Simulation summary

formula  system  method  remark  E_upright/heaped − E_flat [eV]
a 3-atom Fe cluster on monolayer MoTe2  unreacted with the surface  rev-vdW-DF2  the same calculation in r2SCAN+rVV10 missed its lab check; an atom lies within the surface; rests on an intact structure that is metastable against reacting with the surface; the flat form isn't level  -1.25
a 5-atom Mn cluster on bare GaAs(110)  unreacted with the surface  r²SCAN+rVV10  this method missed its lab check; a larger cell may hold a lower, longer shape; the flat form isn't level  0.71